Computed values

We ran r2SCAN+rVV10 on the reaction AlMe2(OiPr) → AlMe(OiPr)* + Me* (AlMe2(OiPr) = isopropoxodimethylaluminium) at a full inhibitor layer of butanethiol (bound by BuSH → C4H9S* + ½ H2; 6.1 per nm²), less one molecule per cell, on bare W(110) surface (surface cell area 1.48 nm²) (remark: not checked against measurements; from a constrained structure, not a true saddle; the inhibitors move aside, over an unknown barrier; the reference layer relaxed to a lower form; the top may be a constrained point on the way into the layer) and found that its transition-state energy relative to the separated reactants is 0.11 eV and its transition-state destabilization by the inhibitor (positive if raised), inhibited minus uninhibited surface at their respective best sites is 3.09 eV. When the reaction O-H* + HfCl4 → O-HfCl3* + HCl at a full inhibitor layer of dichlorodimethylsilane (bound by SiMe2Cl2 + H* → SiC2H6Cl* + HCl; 3.3 per nm²) on a-HfO2 with a surface OH coverage of 6.7 per nm² (surface cell area 1.19 nm²) is calculated with HSE06-D3(BJ)//r2SCAN+rVV10 (remark: not checked against measurements; one patch of a glass that a learned potential made), the transition-state energy relative to the separated reactants is 1.22 eV, the activation energy from the adsorbed state is 2.10 eV, the transition-state destabilization by the inhibitor (positive if raised), inhibited minus uninhibited surface at their respective best sites is 2.99 eV, the E(adsorbed products) − E(separated reactants) is -0.12 eV and the energy of the separated products relative to the separated reactants is 0.17 eV. We ran rev-vdW-DF2//r2SCAN+rVV10 on the reaction O-[C3H9Si]* + Mn(iPr-amd)2 → O-Mn(iPr-amd)* + [C3H9Si]iPr-amd (Mn(iPr-amd)2 = bis(N,N'-diisopropylacetamidinato)manganese) at a full inhibitor layer of (dimethylamino)trimethylsilane (bound by SiMe3(NMe2) + H* → SiC3H9* + C2H7N; 2.8 per nm²) on a-SiO2 with a surface OH coverage of 4.1 per nm² (surface cell area 1.45 nm²) (remark: not checked against measurements; a higher saddle may lie on the way; an unconfirmed saddle; one patch of a glass that a learned potential made; the slab has a lower form) and found that its transition-state energy relative to the separated reactants is 2.87 eV and its activation energy from the adsorbed state is 3.63 eV. When the reaction Ru(tmm)(CO)3 → Ru(tmm)(CO)2* + CO (Ru(tmm)(CO)3 = tricarbonyl(trimethylenemethane)ruthenium) at a full inhibitor layer of 3-hexyne (bound by hexyne + H* → C6H11*; 3.1 per nm²), less one molecule per cell, on TiN(111) with θ(O) = 1 at the next N sites and θ(H) = 1/3 on top of the O (surface cell area 1.62 nm²) is calculated with r2SCAN+rVV10 (remark: not checked against measurements; a spectator ligand has slipped on or left its metal; from a constrained structure, not a true saddle; the true top may be higher), the transition-state energy relative to the separated reactants is 2.42 eV, the activation energy from the adsorbed state is 2.95 eV and the transition-state destabilization by the inhibitor (positive if raised), inhibited minus uninhibited surface at their respective best sites is 1.33 eV. When the reaction [C8H17S]* + Ru(EtCp)2 → EtCp* + [C8H17S]Ru(EtCp) (Ru(EtCp)2 = bis(ethylcyclopentadienyl)ruthenium) at a full inhibitor layer of 1-octanethiol (bound by OctSH → C8H17S* + ½ H2; 5.7 per nm²), less one molecule per cell, on bare Ru(0001) surface (surface cell area 1.57 nm²) is calculated with optB88-vdW//r2SCAN+rVV10 (remark: not checked against measurements; a higher saddle may lie on the way; an inhibitor lifts off the surface, over an unknown barrier; from a constrained structure, not a true saddle; includes a rearrangement of the surface; the reference layer relaxed to a lower form; the top may be a constrained point on the way into the layer), the transition-state energy relative to the separated reactants is 2.64 eV and the activation energy from the adsorbed state is 3.38 eV. We ran rev-vdW-DF2//r2SCAN+rVV10 on the reaction Ir(MeCp)(chd) → C12H14Ir* + H* (by C-H scission; Ir(MeCp)(chd) = (1,3-cyclohexadiene)(methylcyclopentadienyl)iridium) at a full inhibitor layer of aniline (bound by aniline → C6H6N* + ½ H2; 5.4 per nm²), less one molecule per cell, on bare Cu(111) (1.48 nm² cell) (remark: not checked against measurements) and found that its transition-state energy relative to the separated reactants is 2.44 eV, its activation energy from the adsorbed state is 2.99 eV, its transition-state destabilization by the inhibitor (positive if raised), inhibited minus uninhibited surface at their respective best sites is 1.95 eV and its E(adsorbed products) − E(separated reactants) is 2.00 eV. When the reaction Mo(CO)6 → MoC6O6(NH2)* (in which the surface's Si-N bond parts, with what it took from the surface in brackets) at a full inhibitor layer of octylphosphonic acid (bound by OctPO3H2 + NH2* → PC8H18O3* + NH3; 4.3 per nm²), less one molecule per cell, on amorphous Si3N4 with 4.3 NH2 and 4.3 NH per nm² (1.16 nm² cell) is calculated with optB88-vdW//r2SCAN+rVV10 (remark: not checked against measurements; from a constrained structure, not a true saddle; its edge-sharing tetrahedra may be unusually reactive; one patch of a glass that a learned potential made; the reference layer relaxed to a lower form; the slab has a lower form), the transition-state energy relative to the separated reactants is 3.87 eV, the activation energy from the adsorbed state is 4.54 eV and the transition-state destabilization by the inhibitor (positive if raised), inhibited minus uninhibited surface at their respective best sites is 2.97 eV.